DFT results

* clean (110) surface of tungsten, reaction Ru(tmm)(CO)3 → C7H5O3Ru* + H* (by C-H scission; Ru(tmm)(CO)3 = tricarbonyl(trimethylenemethane)ruthenium) at a full inhibitor layer of ethanol (bound by EtOH → C2H5O* + ½ H2; 6.7 per nm²), 1.48 nm² cell, gas at 10 Pa: transition-state theory on optB88-vdW//r2SCAN+rVV10 (remark: not checked against measurements; from a constrained structure, not a true saddle; the inhibitors move aside, over an unknown barrier; the top may be a constrained point on the way into the layer; with estimated vibrations) Arrhenius activation energy for reaction from the adsorbed state (250 °C) 3.71 eV, base-10 logarithm of the unimolecular rate constant from the adsorbed state in s⁻¹ at 250 °C -25.9, lg(k<sub>rev</sub>/s⁻¹), T = 250 °C -5.1, log10 of the reaction probability at 250 °C -39.5
* amorphous multicomponent oxide with In, Ga and Zn cations in a mole ratio of 2:1:2, interstitial H (charge 0; as H on metal; nearest metals Zn at 1.7 Å, Zn at 2.8 Å, Ga at 2.9 Å, In at 3.2 Å and In at 3.3 Å): LAK on r2SCAN geometries (remark: not checked against measurements; a learned potential made the glass; the structure isn't a minimum in HSE06; this form is never the stable one in HSE06) overall ESR hyperfine broadening from In, Ga and H nuclei (standard deviation σ) 18.3 mT, residual In, Ga and H hyperfine-induced ESR width without the dominant nucleus (SD of the full spectrum about its centre) 5.6 mT, fractional spin participation ratio in a supercell of approximately 160 atoms 0.035
* wurtzite CdS, Ru replacing Cd (Ru<sub>Cd</sub>): HSE shortest Ru–S separation, defect charge +2 2.24 Å, Ru displacement from the ideal lattice site, charge state +2 0.02 Å, shortest Ru–S separation, defect charge 0 2.45 Å, Ru displacement from the ideal lattice site, charge state 0 0.02 Å
* orthorhombic antipolar HfO<sub>2</sub> (space group No. 61, Pbca) containing titanium on 6.25% of its cation sites, clamped to the polar phase's (111) plane at 0% biaxial strain, in its own lowest orientation, one quasi-random Hf30Ti2O64 cell: HSE06 on r2SCAN+rVV10 geometries (remark: not checked against measurements) HOMO energy relative to the polar Pca2_1 film, anion-aligned -0.11 eV, CBM position referenced to the CBM of the polar Pca21 film, using anion alignment -0.11 eV
* Cl dopant at the O site of amorphous In-Zn-O with cation ratio In:Zn = 1:3: HSE (remark: a learned potential made the glass; not checked against measurements) standard deviation over sites of the reaction energy for filling the O vacancy from ½Cl<sub>2</sub> (charge 0 when empty, +1 when filled, Fermi level at the CBM) 0.63 eV, standard deviation over sites of the reaction energy for filling the O vacancy from ½Cl<sub>2</sub> (charge +2 when empty, +1 when filled, Fermi level at the CBM) 0.73 eV
* Co (space group P6<sub>3</sub>/mmc), (0001) cleavage through a layer of substitutional Ru on Co sites, 4.78 Ru per nm² or 1 per 4 primitive cells of the plane, neutral cell, cut between atomic planes 1.98 Å apart: GGA-PBEsol (remark: this method missed its lab check) relaxed ΔW<sub>sep</sub> per Ru atom (bulk-to-surface E<sub>seg</sub>, negative if embrittling) -0.03 eV, change in relaxed work of separation ΔW<sub>sep</sub>/W<sub>sep</sub>,0 relative to the pure crystal -0.5 %
* hydroxylated monoclinic HfO2(-111), with 2.3 terminal OH and 2.3 bridging OH per nm², reaction O-H* + O-MoO2Cl* → (O)2MoO2* + HCl (later ligand exchange; following O-H* + MoO2Cl2 → O-MoO2Cl* + HCl; the grafted Mo is bonded to two O of the surface), 1.31 nm² cell: transition-state theory on HSE06-D3(BJ)//r2SCAN+rVV10 (remark: r2SCAN+rVV10 missed its lab check on barriers; a higher saddle may lie on the way; a lower path may exist; the saddle may be that of another motion) log10 of k in 1/s for the activated step at a temperature of 100 °C -28.4, log10 of k in 1/s for the activated step at a temperature of 200 °C -19.5, log10 of k in 1/s for the activated step at a temperature of 300 °C -13.6, log10 of k in 1/s for the activated step at a temperature of 400 °C -9.5
* clean (111) surface of copper, tricarbonyl(trimethylenemethane)ruthenium adsorbed on a full inhibitor layer of iodoethane (bound by EtI → C2H5* + I*; 2.7 per nm²), less one molecule per cell,, 1.48 nm² cell, gas at 10 Pa: transition-state theory on rev-vdW-DF2//r2SCAN+rVV10 (remark: not checked against measurements; with estimated vibrations) log10(θ) at adsorption-desorption equilibrium for the intact molecule, 250 °C, reactions ignored -8.5
* P in place of one Si atom 4.5 Å below the Si-terminated hexagonal MoSi2(10-11) surface: BEEF-vdW on rescaled rev-vdW-DF2 geometries (remark: the same calculation in rev-vdW-DF2 missed its lab check on pure metals) P-on-Si defect formation energy E<sub>f</sub> (chemical potentials: gas-phase PH<sub>3</sub> − 3/2 H<sub>2</sub> for P, elemental solid for Si) 0.14 eV
* amorphous InZnO_x (In/Zn = 1/1), O atom (bonded to 2 In and 1 Zn at 1.93 to 2.13 Å), defect-free, quenched sample 1: r²SCAN (remark: such values missed their lab check; a learned potential made the glass) C_Q(¹⁷O) 3.99 MHz, η (EFG) 0.69
* gaseous LaCp2⁻, singlet, anion of: bis(cyclopentadienyl)lanthanum: ωB97X-D3(BJ) (remark: a ground state's spin is unsure) zero point energy (ZPE) 4.531 eV
* TiN (100), bare, bis(ethylbenzene)molybdenum adsorbed on a full inhibitor layer of aniline (bound by aniline → C6H6N* + ½ H2; 4.5 per nm²), less one molecule per cell,, 1.78 nm² cell: optB88-vdW//r2SCAN+rVV10 (remark: not checked against measurements; a structure isn't fully relaxed) adsorption energy for molecular (undissociated) adsorption, negative if favorable -1.12 eV
* TaI5 adsorbed on Al-terminated Al3Ta(110): detailed balance with unit sticking on rev-vdW-DF2 (remark: this method missed its lab check on binding energies; some starts fell apart, so it may be short-lived) desorption rate constant at 200 °C, log10(k/s⁻¹) -10.0, desorption rate constant at 300 °C, log10(k/s⁻¹) -5.3, desorption rate constant at 400 °C, log10(k/s⁻¹) -1.9
* SiBCN (amorphous, 8 at% H, model formula Si<sub>28</sub>B<sub>24</sub>N<sub>54</sub>C<sub>8</sub>H<sub>10</sub>), reaction B-C + H2O → B-OH + H-C of one molecule with one B-C bond, at one 1.59 Å bond picked for a low transition state, with the attacked B bonded to 2 N and 1 C, and the leaving C to 3 B and 1 Si at angles of 99°, 116° and 126° to the bond: r2SCAN+rVV10 (remark: not checked against measurements; the glass is a bond-switching model; this glass's gap and easiest reactions may be those of defects) E(pre-reaction complex) − E(empty glass) − E(free molecule) -1.10 eV
* wurtzite Al0.67Sc0.33N with Lu on 12.5% of the cation sites, stress-free, one quasi-random Al26Sc16Lu6N48 cell, single domain: LDA (remark: not checked against measurements) e<sub>33</sub> 3.45 C m⁻², e<sub>31</sub> -0.91 C m⁻², e<sub>15</sub> -0.19 C m⁻², thin-film piezoelectric stress constant e31,f (clamped) -4.14 C m⁻²
* splitting of the silicon model compound SiH(OH)<sub>2</sub>-SiH<sub>3</sub> at the Si-Si bond by the F⁻ anion in water, 3 further explicit waters, etchant at 1 mol/L, associative path: ωB97M-V/C-PCM//B3LYP-D4 (remark: this method missed its lab check) maximum Gibbs energy rise from the reactants or any minimum to a later transition state at 25 °C 31.4 kJ mol⁻¹, log10 of the Eyring rate constant per bond (s⁻¹) at 25 °C and 1 M etchant 7.3
* isolated Mo adatom on Ru(0001) covered with 0.25 ML of O: r2SCAN+rVV10 (remark: the adatom is metastable, as it's lower once it enters or rearranges the surface; the slab's magnetism may be an artefact; the added element's arrangement is assumed) d<sub>min</sub>(adatom–O) at the lowest-energy adsorption site 1.81 Å, vertical adatom height in the most favourable adsorption site, referenced to the clean surface's outermost atom 0.87 Å, Bader charge at the most stable site 1.97 e, adatom local spin magnetic moment, magnitude, by Hirshfeld analysis at the energetically most favorable site 0.00 μB
* polar orthorhombic ZrO<sub>2</sub> (space group Pca2₁), (011) film at -3% biaxial strain: r2SCAN+rVV10 (remark: not checked against measurements) mean static dielectric constant at fixed strain 24.2, static dielectric constant normal to the film at fixed strain 26.0, ε<sub>∞</sub> (mean) 5.08, κ along the long axis a (static, fixed strain) 19.7, static relative permittivity ε<sub>r</sub> along the b axis at constant strain 25.4, ε<sub>33</sub>^S (static, polar axis c) 27.6
* a-Al<sub>2</sub>O<sub>3</sub> (7.2 OH/nm²), reaction MoCp2H2 → MoH(C5H5)2* + H* (MoCp2H2 = bis(cyclopentadienyl)dihydridomolybdenum), 1.11 nm² cell: ωB97M-V//r2SCAN+rVV10 (remark: r2SCAN+rVV10 missed its lab check on barriers; one patch of a glass that a learned potential made; the slab has a lower form) activation energy E<sub>a</sub> referenced to the adsorbed state 2.05 eV, TS energy relative to separated reactants 0.82 eV
* the Σ5 (310) twin boundary in B20 CoSi: RPBE (remark: not checked against measurements) γ<sub>GB</sub> 1.038 J m-2
* gaseous ZrF3(NH2), name: amidotrifluorozirconium: ωB97M-V//ωB97X-D3(BJ) (remark: not checked against measurements) vertical IE 10.58 eV, AIE 9.81 eV, electron affinity E(optimized neutral) − E(optimized anion) 0.22 eV, E(neutral) − E(anion) at the anion's equilibrium geometry 1.50 eV
* the aqueous cleavage of the Ge-Si bond of Ge(SiH3)(OH)2-SiH3 (a cluster model of SiGe) by HF2⁻, no further explicit waters, etchant at 1 mol/L, associative path: ωB97M-V/C-PCM//B3LYP-D4 (remark: this method missed its lab check; with so few waters the separated reactants lie too high, so the etchant seems too reactive; ωB97M-V's barriers for Ge and SiGe are far above those from measured etch rates) maximum Gibbs energy rise from the reactants or any minimum to a later transition state at 25 °C 112.0 kJ mol⁻¹, log10 of the Eyring rate constant per bond (s⁻¹) at 25 °C and 1 M etchant -6.8
* a-InGaZnO<sub>4</sub> cooled at a rate of 3 × 10¹² K/s, Ga atom (bonded to 4 O; 3.22 Å from the defect) at interstitial H (charge +1; as a hydroxyl; nearest metals Zn at 2.5 Å, In at 2.6 Å, Ga at 2.9 Å, Zn at 2.9 Å and Zn at 3.1 Å): r²SCAN (remark: not checked against measurements; a learned potential made the glass; includes a lasting rearrangement of the glass; without the cell's charged background, about 0.2 eV higher per unit of positive charge; with the core hole its sign may differ) initial-state chemical shift of the Ga 1s binding energy from its mean in the defect-free film 0.04 eV, Ga 1s binding energy shift without final-state effects, relative to the same atom in the absence of the defect 0.03 eV
* reaction Mo(PhEt)2* → Mo(PhEt)* + PhEt* on Mo(110) precovered with 9.1 H per nm², 1.75 nm² cell, PhEt: ethylbenzene: optB88-vdW//rev-vdW-DF2 (remark: the same calculation in rev-vdW-DF2 missed its lab check on clean surfaces' barriers; the path may rise further; any barrier to entering the layer is left out; only an estimate, as no saddle converged) apparent activation barrier, referenced to the gas-phase reactant -0.58 eV